First-principles data

| crystal | symmetry | case | functional | remark | result | experiment |
|---|---|---|---|---|---|---|
| fluorite-type CoSi2 | Fm-3m | (111) surface, 15.3 Å film | DFT-PBEsol | - | specific surface energy 1.7 J/m² | - |
| (0001) β-Si$_{3}$N$_{4}$ surface | P6$_{3}$/m, No. 176 | 4.4 Å thin film | DFT-PBEsol | - | CBM depth below vacuum 4.6 eV | Si3N4 (amorphous): electron affinity = 2.1 eV |
| WMo3S5Se3 | Pm | Bi substituting for Se (next to 3 Mo), 1 in 6 | PET-OMat-S+D3(BJ) (machine-learned potential) | - | substitution energy 1.6 eV | - |
| Rb5Sr2Bi3 | I4/mmm | (100) surface, 8.8 Å film | MS2 | doubtful: it includes the strain energy of another functional's geometry | specific surface energy 0.3 J/m² | - |
| NbTiSrBaO$_{6}$ | Pmmm, No. 47 | - | DFT-r2SCAN | - | D(E) averaged from about 0.4 eV below to about 0.4 eV above E$_{F}$ 0.223 states/eV per atom; ΔE$_{mix}$ vs. P4/mmm Sr$_{2}$TiNbO$_{6}$ and P4/mmm Ba$_{2}$TiNbO$_{6}$ 2.742 meV atom⁻¹ | - |
| ordered NaZn$_{0.75}$Hg$_{0.25}$As | I$\bar{4}$2m, No. 121 | - | PET-OMat-S (machine-learned potential) | - | volume 22 Å^3/atom | - |
| Be5Sc | P6/mmm | neutral N interstitial, 36-atom cell, Sc-rich | DFT-r2SCAN | - | E$_{form}$ -0.3 eV | - |
| InFe3O6 | R3 | Mg substituting for In, 1 in 4 | DFT-PBEsol | - | substitution energy -2.1 eV | - |
| ordered GeS$_{0.25}$Se$_{0.5}$Te$_{0.25}$ | R3m, No. 160 | neutral $\mathrm{Se_{Ge}}$ (site 2 of 4), calculated in a cell of 32 atoms | optB88-vdW | - | calculated HOMO-LUMO gap 0.114 eV | - |
| (110) zinc blende BSb surface | - | 7.4 Å thin film | DFT-r2SCAN | - | ⟨d$_{NN}$⟩ 2.235 Å; slab thickness d between the centres of the outermost atoms 5.999 Å; shortest interatomic distance 2.211 Å | - |
| (10$\bar{1}$0) ThNa$_{2}$F$_{6}$ surface | P$\bar{6}$2m, No. 189 | 5.2 Å thin film | DFT-HSE06 | - | calculated E$_{g}$^dir 8.326 eV | - |
| BiSb$_{3}$Se$_{2}$Te$_{4}$ | Cm, No. 8 | - | DFT-PBE | doubtful | hole conductivity effective mass (directional harmonic mean) 0.348 mₑ | - |
| Ti$_{2}$ZrN$_{3}$ | P$\bar{3}$m1, No. 164 | $\mathrm{Sn_{Ti}}$, 1 of 8 replaced | PET-OMat-S (machine-learned potential) | - | substitution energy 6.4 eV | - |
| (11$\bar{2}$0) ordered Mg$_{0.75}$Zn$_{0.25}$O surface | R$\bar{3}$m, No. 166 | 7.6 Å thin film | DFT-PBE | - | calculated E$_{g}$^dir 1.301 eV | - |
| (10$\bar{1}$0) NiAs-type CuSn surface | - | 7.1 Å thin film | DFT-PBEsol | - | specific surface energy 1.0 J/m² | - |
| Hf8Al3Ga | P422 | - | RPBE | doubtful: it includes the strain energy of another functional's geometry | ΔE$_{mix}$ vs. I4/mcm Hf$_{2}$Ga and I4/mcm Hf$_{2}$Al -0.079 meV atom⁻¹ | - |